DFT (r2SCAN) gives a neutral vacancy on the copper sublattice (site 4 of 5) in Sn8Cu5Au3 (space group No. 156) (simulation box of 48 atoms) an average outward movement of the atoms coordinating the defect site of -0.072 Å and a maximum host-atom displacement of 0.105 Å.
hybrid DFT (HSE06) gives neutral oxygen at an interstitial site in Ga7Zn5La (space group No. 5) (26-atom supercell, elemental reference states) (remark: doubtful: it includes the strain energy of another functional's geometry) a formation enthalpy of -1.66 eV.
DFT (r2SCAN) predicts that ScVO4 (space group Cmcm) has a formation enthalpy of -3.16 eV atom⁻¹.
DFT (r2SCAN) predicts that VScB4(11-20) (space group No. 191) (film thickness 7.6 Å) has an E_vac − EF of 4.56 eV.
PET-OMat-S (machine-learned potential) gives ordered Hf0.75Ti0.25As (space group No. 156) a volume per atom of 19.4 Å^3/atom.
Experimentally, undoped HgO (Pnma) has a band gap of 2.21 eV (300 K). hybrid DFT (HSE06) gives a cobalt dopant on a mercury site in mercury monoxide (HgO) (space group No. 154) (1 out of 12) (remark: doubtful) a calculated maximum gap around the Fermi energy of 1.492 eV.
DFT-PBEsol predicts that the (001) surface of MnAu5Cu6 (space group Immm) (17.8 Å film) has an E_vac − EF of 4.87 eV.
hybrid DFT (HSE06) predicts that an aluminum dopant on a niobium site in IrNb (space group No. 123) (12.5% Al doping) has a density of states within about 0.4 eV of the Fermi energy of 0.375 states/eV per atom.